First-principles data

[r2SCAN, calibrated] α-FeF3, element: Fe: ⁵⁷Fe Mössbauer isomer shift δ = 0.59 mm/s
[r2SCAN, calibrated] RaFeO3 (P-3m1), element: Fe: ⁵⁷Fe Mössbauer isomer shift δ = 0.08 mm/s
[r2SCAN+rVV10, calibrated] AgFeCl6 (P2/m), element: Fe: ⁵⁷Fe Mössbauer isomer shift δ = 0.50 mm/s
[r2SCAN, calibrated] Li2NiFe2O5 (Cmcm), element: Fe: ⁵⁷Fe Mössbauer isomer shift δ = 0.52 mm/s